Calculated properties

DFT-r2SCAN gives tetragonal Pd2CuCd (I4/mmm) an E_f of -0.3 eV/atom.

DFT-r2SCAN predicts that orthorhombic GaAl3N4 (Pmn2_1) has an E_f of -1.4 eV/atom.

r2SCAN+U predicts that CdPt3O6 (Cmmm) has an E_f of -0.9 eV/atom.

DFT-r2SCAN predicts that trigonal V10Ga6C (P-31m) has an E_f of -0.4 eV/atom.

DFT-r2SCAN predicts that C15 ScFe2 has an E_f of -0.2 eV/atom.

r2SCAN+rVV10 gives tetragonal CaSnAs (P4/nmm) an E_f of -0.9 eV/atom.

DFT-HSE06 predicts that orthorhombic distrontium cerium oxide (Pbam) has an E_f of -3.1 eV/atom.

DFT-r2SCAN gives MnAl2Si (P21/c) (no spin) an E_f of -0.2 eV/atom.

DFT-r2SCAN predicts that monoclinic Bi2OF4 (C2/c) has an E_f of -2.3 eV/atom.

DFT-r2SCAN gives monoclinic niobium sesquioxide (C2/c) an E_f of -2.6 eV/atom.

r2SCAN+rVV10 gives monoclinic ScVTe2O8 (P2_1/c) an E_f of -2.2 eV/atom.

DFT-r2SCAN predicts that cubic AlNb3N4 (Pm-3m) has an E_f of -1.0 eV/atom.

r2SCAN+rVV10 predicts that trigonal In2BiTe (P-3m1) (no spin) has an E_f of -0.2 eV/atom.

r2SCAN+rVV10 predicts that monoclinic tantalum trisulphide has an E_f of -1.0 eV/atom.

DFT-r2SCAN gives cubic Li13Ag3 (Pm-3m) an E_f of -0.1 eV/atom.

DFT-r2SCAN predicts that Li8TiS6 (P63cm) has an E_f of -1.5 eV/atom.

DFT-r2SCAN gives orthorhombic Sc6Ru5 (Immm) an E_f of -0.5 eV/atom.

DFT-r2SCAN gives tetragonal Hf2IrPd3 (P4mm) an E_f of -0.7 eV/atom.

DFT-r2SCAN predicts that epsilon-vanadium oxyphosphate (Cc) has an E_f of -2.4 eV/atom. Experiment gives VO(PO4) (phase not stated) a formation enthalpy of -1658.5 kJ/mol (298 K).

r2SCAN+rVV10 gives monoclinic Ba8AgGa2 (C2/m) an E_f of -0.2 eV/atom.

DFT-HSE06 predicts that wurtzite-derived Mg2PN3 has an E_f of -1.0 eV/atom.

DFT-r2SCAN predicts that hexagonal Ca3ZnO4 (P6_3mc) has an E_f of -2.7 eV/atom.

r2SCAN+rVV10 predicts that SrCaCl4 (I41/a) has an E_f of -2.8 eV/atom.

DFT-r2SCAN gives Fe4GaAl3 (I4/mmm) an E_f of -0.2 eV/atom.